DFT results

Within RPBE, a lone Al adatom at a step of Rh(100) whose edge runs along a close-packed row is found to have a step attachment energy at the ascending step edge, relative to the terrace (negative if bound to the step) of -0.364 eV.